Simulation summary

r²SCAN predicts that the molybdenum manganese boride MoMn2B4 (Immm) has a CIELAB a* − b* of -1.7. r²SCAN predicts that the Cr-Mn-Ga compound Cr3MnGa2 (P4mm) has a CIELAB a* − b* of -6.6. r²SCAN predicts that Y2Zr3Si4 (P41212) has a CIELAB a* − b* of -1.3. r²SCAN gives the Mg-Hf-Pt compound Mg3HfPt4 (Pmma) a CIELAB a* − b* of -3.5. r²SCAN predicts that A15 SnNb3 (Pm-3n) has a CIELAB a* − b* of 1.5. r²SCAN+rVV10 gives FeGa2Al6 (P-62m) a CIELAB a* − b* of 3.3. r²SCAN predicts that the hafnium zinc nitride Hf2ZnN (P6_3/mmc) has a CIELAB a* − b* of 5.2. r²SCAN gives Ni (Fm-3m) a CIELAB a* − b* of -0.5. r²SCAN gives A15 Nb3Si (Pm-3n) a CIELAB a* − b* of -6.4. r²SCAN gives the hafnium titanium antimonide HfTiSb (I4/mmm) a CIELAB a* − b* of -6.0. r²SCAN+rVV10 predicts that InSb2Te4 (R-3m) has a CIELAB a* − b* of 6.7. PBEsol gives the barium osmium silicide BaOsSi (P4/nmm) (wavelength: 633, thickness: 10) a CIELAB a* − b* of 4.6. r²SCAN predicts that the Sr-Cu-Ga compound Sr2Cu3Ga5 (Ibam) has a CIELAB a* − b* of -15.4. r²SCAN+rVV10 predicts that the Hf-Nb-In compound Hf2NbIn (P4/mmm) has a CIELAB a* − b* of 8.4. PBEsol predicts that ZrTiC (Imma) (wavelength: 633, thickness: 10) has a CIELAB a* − b* of -2.2. r²SCAN gives the Th-Mg compound ThMg (P4/nmm) a CIELAB a* − b* of 0.2.